With r²SCAN, we obtain for Gd3ScO6 [Cmc21] a degree of cancellation of the positive thermal expansivity contribution by negative-γ phonon modes at room temperature (r2SCAN meta-GGA) of 0.00 % and an orientationally averaged coefficient of linear thermal expansion α_L at room temperature from fully quasiharmonic r²SCAN calculations of 9.2 ppm/K.